First-principles data

We ran HSE06 on r²SCAN geometries on a Zn atom (bonded to 4 O at 1.96 to 2.05 Å) in a-InGaZnO4 cooled at a rate of 3 × 10¹² K/s (sample 4, generated by quenching, no defect introduced) (remark: such values missed their lab check; a learned potential made the glass) and found that its ⁶⁷Zn quadrupolar coupling constant C_Q is -23.1 MHz. We ran DFT-PBEsol on the anatase polymorph of TiO2 ((100) film at +3% biaxial strain, space group Imma, the ideal anatase cell's axes) (remark: not checked against measurements) and found that its unit-cell dimension a is 3.676 angstrom, its unit cell parameter b is 3.883 angstrom, its c lattice parameter is 9.839 angstrom and its formula-unit volume is 35.11 Å³. When the gas-phase reaction Y(iBu)3 → YH(iBu)2 + Me2C=CH2 is calculated with r²SCAN-D4//PBE0-D3(BJ) (remark: not checked against measurements; the saddle lies below the separated products), the enthalpy of activation at 298 K (one step) is 52.5 kJ/mol. When the gas-phase dissociation GaCl2(OMe)⁺ → GaCl(OMe) + Cl⁺ is calculated with ωB97M-V//ωB97X-D3(BJ) (remark: not checked against measurements), the dissociation energy at 0 K is 7.18 eV. We ran ωB97M-V//ωB97X-D3(BJ) on gaseous IrOCl⁻ (anion of: chlorooxoiridium) (remark: a ground state's spin is unsure) and found that its spin degeneracy of the electronic ground state is 2. When the formation of MoO2I and HI from MoO2I2 and a free H atom via gas-phase abstraction is calculated with PW6B95-D3(BJ)//ωB97X-D3(BJ) (remark: the same calculation in ωB97M-V missed its lab check on transition metals' reaction enthalpies), the ΔH of reaction at 298 K is -13.9 kJ/mol. We ran HSE06 ΔSCF on r²SCAN+rVV10 geometries on a Br atom (bonded to Hf) of intact adsorbed HfBr4 on hydroxylated monoclinic HfO2(-111), with 2.3 terminal OH and 2.3 bridging OH per nm² (coverage 0.76 per nm²) (remark: not checked against measurements; at best metastable, as a reacted form is lower; a bond of the surface opens) and found that its ΔE_B(Br 3d5/2) relative to Hf-bonded Br in HfBr4 gas is -2.63 eV. When a Ni atom (bonded to 4 C, and to Al and 2 Ru of the surface) of intact adsorbed NiCp2 on RuAl(110) (clean surface) (coverage 1.00 × 10¹⁴ cm⁻²) is calculated with r²SCAN ΔSCF on r²SCAN+rVV10 geometries (remark: its lab check passed, but had no case like this; partly dissociated, with a bond stretched by over 18%; its calibration, in a metal, may not carry over; less sure for a transition metal in a compound), the Ni 2p3/2 core-electron binding energy (CEBE) from E_F on a scale anchored to one measured line is 852.43 eV. When a C atom (in C7H11NZr; bonded to 3 H and N; one of 2 alike) of the adsorbed product of the step O-H* + O-Zr(C5H5)(NMe2)2* → (O)2Zr(C5H5)(NMe2)* + HNMe2 (earlier: ZrCp(NMe2)3 binds at O-H and loses NMe2 as HNMe2) on OH-terminated amorphous SiO2 (4.1 OH nm⁻²) (coverage 0.69 × 10¹⁴ cm⁻²) is calculated with r²SCAN ΔSCF on r²SCAN+rVV10 geometries (remark: not checked against measurements; one small patch, and a learned potential made the glass; the surface is metastable, as it has a lower form; the product may have lower forms), the C 1s CLS w.r.t. C coordinated to 3 H and 1 N in the free CpZr(NMe2)3 molecule is 0.41 eV, the initial-state part of the C 1s shift (relative to C bonded to 3 H and N in gaseous ZrCp(NMe2)3) is 0.90 eV and the final-state (screening) part of the C 1s shift (relative to C bonded to 3 H and N in gaseous ZrCp(NMe2)3) is -0.49 eV. When the reaction Ru(tmm)(CO)3 → Ru(tmm)(CO)2* + CO* (Ru(tmm)(CO)3 = tricarbonyl(trimethylenemethane)ruthenium) at a full inhibitor layer of benzaldehyde (bound by benzaldehyde → C7H5O* + ½ H2; 2.5 per nm²), less one molecule per cell, on bare Ru(0001) (1.57 nm² cell, gas at 10 Pa) is calculated with transition-state theory on r²SCAN+rVV10 (remark: not checked against measurements; from a constrained structure, not a true saddle; the inhibitors move aside, over an unknown barrier; the rate leaves out the wait in a deeper state, so may be far too fast; the top may be a constrained point on the way into the layer; with estimated vibrations), the log10 of the frequency factor for reaction of the adsorbed molecule in s⁻¹ at 250 °C is 12.1 and the log10 of the surface reaction rate constant relative to the adsorbed state, k in s⁻¹, T = 250 °C is 7.9. We ran DFT-PBEsol on a rutile cell of 8 TiO2 formula units in which 2 Ga and 2 Sb occupy Ti sites (lowest arrangement found, stress-free, space group Cmmm) (remark: not checked against measurements) and found that its lowest zone-center optical phonon frequency of the 24-atom cell without LO-TO splitting is 92 cm-1 and its highest zone-centre optical phonon frequency in the 24-atom cell without LO-TO splitting is 776 cm-1. We ran DFT-HSE06 on Cl(i) in cubic CdS in F-43m (remark: a lower state may be missing; this method missed its lab check) and found that its trap level E_t − E_v (1+/1−) is 1.34 eV and its trap depth E_c − E_t (1+/1−) is 0.77 eV. When dissociative ionization of gaseous Ni(NH2) by electron impact yielding Ni⁺ + NH2 + 2 e⁻ is calculated with ωB97M-V//ωB97X-D3(BJ) (remark: not checked against measurements; the double hybrid and the other functionals disagree), the thermochemical reaction threshold ΔE(0 K) is 10.34 eV. When the reaction Hf(NMe2)4 → C8H23HfN4* + H* (by C-H scission; Hf(NMe2)4 = tetrakis(dimethylamido)hafnium) at a full inhibitor layer of hexafluoroacetylacetone (enol) (bound by Hhfac → C5HO2F6* + ½ H2; 2.0 per nm²) on clean (110) facet of W (1.48 nm² supercell) is calculated with rev-vdW-DF2//r²SCAN+rVV10 (remark: not checked against measurements; the inhibitors move aside, over an unknown barrier), the ΔE‡ relative to the separated reactants is -0.31 eV, the ΔE‡ (from the adsorbed state) is 0.53 eV and the ΔE‡ shift of the TS level by the inhibitor (inhibited − uninhibited, best site on each) is 2.73 eV. We ran DFT-HSE06 on a Ga dangling bond (backed by three N) near the interface of SiO2 on the polar faces of Al0.25Ga0.75N (0.6 Å into the Al0.25Ga0.75N from interface 1, the metal face, (0001), of Al0.25Ga0.75N against SiO2, total charge 0, reaction: among the atoms of Ga• + HF, a step that breaks O-H and forms O-H) (remark: one path at one site in one model; a more direct path may be much lower; not checked against measurements) and found that its back-reaction barrier, E_b,rev is 0.75 eV. When an added Cl atom (bonded to 4 Ti at 2.40 to 2.55 Å and 1 Hf at 2.90 Å; in the electrode's outer plane) at Cl on N's site (in the electrode's outer plane) in a stack of TiN(001)/a-HfO2/TiN(001) stack with 5.2 extra O atoms per nm² is calculated with DFT-r2SCAN (remark: one small model of the interface; the stack has a lower, rebuilt form; includes a wider rearrangement of the stack; atoms move off their sites), the Bader partial charge q of chlorine (ground state) is -0.75 e. We ran DFT-PBEsol on off-center substitutional F at the W site in tetragonal tungsten silicide (WSi2) in I4/mmm (remark: not checked against measurements) and found that its defect formation energy relative to the lowest-energy F site at the W-rich limit where a native defect becomes spontaneous is 4.68 eV, its defect formation energy relative to the lowest-energy F site at the Si-rich limit where a native defect becomes spontaneous is 0.00 eV and its formation energy relative to the most stable F site, at the midpoint of the chemical potential range is 0.73 eV. When the reaction SiHCl* → Si* + HCl(g) (elimination from an adsorbed fragment; the group's Cl leaves with one of its own H atoms) bridging neighbouring atoms of two dimers in one row (Si and Si) on otherwise H-covered Si(001)-2×1 (2.36 nm² cell) is calculated with HSE06-D3(BJ)//r²SCAN+rVV10 (remark: not checked against measurements; the reference surface relaxed to a lower form), the ΔE‡ is 2.58 eV and the reverse barrier from the adsorbed products is 0.60 eV. When an isolated 1.29 nm thick (100) slab of cubic intermetallic NiAl in Pm-3m (9 atomic planes, Al termination on each side, ordered F adsorption on the top surface at 6.1 atoms nm⁻²) is calculated with DFT-r2SCAN, the Fermi-level DOS normalized per conductor atom is 0.445 states/(eV atom). When a P4mm BaTiO3(001) slab between two RuO2-terminated SrRuO3(001) electrodes held at the same potential (25 cation planes thick, ending in BaO, cubic perovskite SrRuO3 strained to fit the film, abrupt single-domain model, planes counted from the interface that the polarization points away from) is calculated with r²SCAN+rVV10 (remark: not checked against measurements), the average atoms-in-molecules (AIM) charge per cation in cation layer 25 is 1.56 e. We ran DFT-PBEsol on anatase-phase TiO2 with 2 Mg substituted for Ti and 2 O atoms removed in a cell of 8 formula units (most stable configuration found, fully relaxed cell, P21 symmetry, ideal anatase axes with a ≤ b) (remark: not checked against measurements; the anatase cell is probably only metastable; the anatase cell is partly reconstructed) and found that its unit-cell dimension a is 3.448 angstrom, its unit cell parameter b is 3.827 angstrom, its c lattice parameter is 10.169 angstrom, its formula-unit volume is 33.53 Å³ and its maximum angular distortion of the unit cell from 90° is 2.2 deg. We ran rev-vdW-DF2 on a single Ni adatom on monolayer 1T-HfS2 (unreacted with the surface) (remark: the same calculation in r2SCAN+rVV10 missed its lab check; the program warned about an electronic state) and found that its single-atom adsorption strength relative to the gas-phase atom (higher = more strongly bound) is 4.44 eV. We ran DFT-HSE06 on CrB-type YGe in Cmcm (r2SCAN-optimized geometry with lattice parameters c < a < b) and found that its ballistic conductance per unit area across the (111) plane is 0.494 ×10¹⁵ S/m². When the gas-phase dissociative electron attachment e⁻ + SeH(SH) → Se(SH)⁻ + H is calculated with CCSD(T)//ωB97X-D3(BJ) (remark: not checked against measurements), the thermochemical reaction threshold ΔE(0 K) is 0.88 eV. We ran RPBE on rescaled rev-vdW-DF2 geometries on W_Ir in the outermost atomic layer of Ir(100) (remark: the same calculation in rev-vdW-DF2 missed its lab check on pure metals; the real surface reconstructs, unlike this one) and found that its energy to replace one iridium atom with tungsten using the elemental solids as reservoirs is -0.21 eV and its ΔE_seg (this site minus the equivalent site at 3.8 Å depth) is 0.72 eV. We ran r²SCAN+rVV10//PBE0-D3(BJ) on the gas-phase reaction Hf(CH3O)(MeCp)2(CH3) → Hf(cyclo[C(CH2)CHCHCHCH])(MeCp)(CH3) + CH3OH (remark: not checked against measurements) and found that its molar reaction enthalpy at 298 K is 237.2 kJ/mol. We ran r²SCAN+rVV10 on w-AlN with 6.25% Si and 2.08% compensating vacancies on the cation sublattice ((0001) film, ε_xx = ε_yy = -1%, single SQS cell (Al44Si3N48)) (remark: not checked against measurements) and found that its a-axis length is 3.064 angstrom and its c-axis lattice constant is 4.992 angstrom. When gaseous SiF(NH2) (name: amidofluorosilicon) is calculated with ωB97X-D3(BJ), the charge on the Si atom from Hirshfeld population analysis (HPA) is 0.28 e, the charge on the F atom from Hirshfeld population analysis (HPA) is -0.22 e and the net Hirshfeld charge on the amido (NH2) group is -0.06 e. We ran LC-ωPBE-D3(BJ)/SMD//B3LYP-D4 on Si–N bond cleavage by H3PO4 together with H3O⁺ in the silicon nitride cluster model SiF3-N(SiH3)2 in aqueous solution (associative reaction path, 1 M etchant as a preformed complex, 3 added explicit waters) (remark: this method missed its lab check) and found that its ΔG(separated reactants → product complex) at 25 °C is -11.4 kJ/mol. When adsorbed SiO on Rh(111) is calculated with detailed balance with unit sticking on rev-vdW-DF2 (remark: this method missed its lab check on binding energies), the log10 of the thermal desorption rate constant k_des in s⁻¹ at 200 °C is -14.2, the log10 of the thermal desorption rate constant k_des in s⁻¹ at 300 °C is -9.0 and the log10 of the thermal desorption rate constant k_des in s⁻¹ at 400 °C is -5.4. We ran r²SCAN+rVV10 on the band of the twist of CH2 bonded to C and Si (mixed with the rock of CH3 bonded to C; the lower in wavenumber of 2 such; one mode per cell) at the reacting site after the step N-H* + Si(nPr)Cl3 → N-Si(nPr)Cl2* + HCl on β-Si3N4(0001) with NH2 and NH coverages of 6.0 and 6.0 nm⁻² (cell area 1.5 nm²) (remark: such values missed their lab check in r2SCAN+rVV10; the product may have lower forms) and found that its band position (harmonic approximation) is 1003 cm-1. We ran DFT-PBEsol on the band of the bend of H bonded to two Si (the lower in wavenumber of 2 such; one mode per cell) at the reacting site after the step H* + H* → H2(g) (with both atoms from the first of two neighbouring top atoms that aren't dimerised (SiH-H and SiH-H); each site atom also has an outer H) on H-covered Ge(001)-2×1, with its top layer of Si (2.6 nm² cell) (remark: not checked against measurements; the product may have lower forms) and found that its infrared intensity I_⊥ (per cell, field perpendicular to the surface plane) is 0.0 km/mol.